| crystal | symmetry | case | method | maximum dynamically screened moment of a d shell in the paramagnetic state [Bohr magnetons] | maximum equal-time d-shell moment [Bohr magnetons] | quasiparticle mass enhancement |
|---|---|---|---|---|---|---|
| tetragonal TbRh₂B₂C | #139 | - | PBEsol+DMFT | 0.053 | 1.224 | 1.052 |
| Sc₆MnAs₂ | - | (10-10)-oriented film, about 12 Å thick (on the ordered crystal's own axes), with La for the outermost Sc | PBEsol+DMFT | 0.223 | 2.066 | 1.043 |